{"compound": "monoclinic NiC₂N₂SeS", "space_group": "Cm, #8", "system": "spin-parallel state", "method": "PBEsol+SOC", "maximum local spin moment [μB]": 1.248, "maximum absolute site-resolved orbital moment m_orb [μB]": 0.098}